Calculated properties

| Crystal | Space group | System | Functional | Remark | Computed electronic band gap [eV] | expt. |
|---|---|---|---|---|---|---|
| Li6Ac2As3P | Cm | - | DFT-PBEsol | - | 0.54 | - |
| Bi5Sb7(010) surface | No. 8 | film 19.9 angstroms in thickness | hybrid DFT (HSE06) | - | 0.45 | - |
| Sc6GeTe5(010) surface | No. 12 | film 6.1 angstroms in thickness | HSEsol | - | 0.00 | - |
| ZrS(100) surface | No. 129 | film 12.5 angstroms in thickness | DFT (LDA) | - | 0.00 | bulk ZrS (NaCl type, Fm-3m): band gap = 0 eV (a metal, no gap) |
| ordered Cs1.5K0.5S | No. 115 | - | DD-r²SCANH | - | 3.79 | - |
| Ni3Cu7(110) surface | No. 12 | film 10.2 angstroms in thickness | BEEF-vdW | - | 0.00 | - |
| KH2MnPO5 | Pmn21 | - | hybrid DFT (HSE06) | not the ground state; doubtful: the run may have ended in a false, metastable or unconverged electronic or spin state | 4.55 | - |
| BaTiO3 | P21/m | - | hybrid DFT (HSE06) | - | 5.31 | BaTiO3 (tetragonal, P4mm): band gap = 3.3 eV |
| TiMo2 | No. 164 | - | MS-B86bl | - | 0.00 | - |
| In3BNP3 | No. 8 | - | DFT-PBEsol | - | 0.23 | - |
| Sc2WBiO8(010) surface | No. 65 | film 6.9 angstroms in thickness | DFT-PBEsol | - | 0.00 | - |
| Sr2MgSb2 | Cmc21 | (110) surface, 9.2 Å film | hybrid DFT (HSE06) | - | 1.22 | - |
| IrCo2NiGa4(11-20) surface | No. 166 | film 10.3 angstroms in thickness | r²SCAN+rVV10 | - | 0.00 | - |
| LuOBr | No. 166 | sheet, 2 monolayers | HSE06+D3 | - | 5.15 | - |
| wolframite-type FeVO4(001) surface | No. 13 | film 9.5 angstroms in thickness | hybrid DFT (HSE06) | not the ground state | 2.59 | bulk FeVO4 (P-1): optical gap = 2.1 eV |
| Ca2CdAsBi | No. 36 | - | hybrid DFT (HSE06) | - | 0.86 | - |
| Sc6RuSe2 | No. 189 | - | MS-B86bl | - | 0.00 | - |
| CoNiAs | Pnma | (010) surface, 7.0 Å film | hybrid DFT (HSE06) | - | 0.00 | - |
| Y2Pt | Pnma | (001) surface, 13.1 Å film | hybrid DFT (HSE06) | - | 0.00 | - |
| LaLuO3(10-11) surface | No. 148 | film 9.6 angstroms in thickness | hybrid DFT (HSE06) | - | 3.81 | bulk LaLuO3 (perovskite, Pnma): optical gap = 5.6 eV |
| Rh8Cu | I4/mmm | (100) surface, 8.0 Å film | HSEsol | - | 0.00 | - |
| Yb5Si3 | P63/mcm | (10-11) surface, 11.9 Å film | hybrid DFT (HSE06) | - | 0.00 | - |
| ordered Ag2Si0.5Ge0.5S3 | No. 4 | - | hybrid DFT (HSE06) | - | 2.30 | - |
| Cd2ZnSSe2(110) surface | No. 36 | film 6.2 angstroms in thickness | hybrid DFT (HSE06) | - | 2.58 | - |